| Compound | Space group | System | Theory | Remark | Result |
|---|---|---|---|---|---|
| Sc₂Rh₄Cu₂B (scandium rhodium copper boride) | I4/mmm, No. 139 | neutral antisite Sc on the Rh sublattice, 36 atoms/cell | DFT-r2SCAN | - | displacement d_max of the most displaced host atom 0.260 Å |
| GaIn₂PSb₂(100) surface | I-4m2, No. 119 | film 10.9 angstroms in thickness | r2SCAN+SOC | doubtful: it includes the strain energy of another functional's geometry | γ_surf 0.52 J/m² |
| Cd₄SeTe₄Zn | I-4m2, No. 119 | Al incorporated on the Cd sublattice (next to 4 Te), 1-in-20 replacement | DFT (LDA) | doubtful: it includes the strain energy of another functional's geometry | substitutional energy 0.54 eV |
| W2S3Te | C2/m | sheet, 3 layers | DFT (LDA) | - | computed minimum direct energy gap 1.377 eV |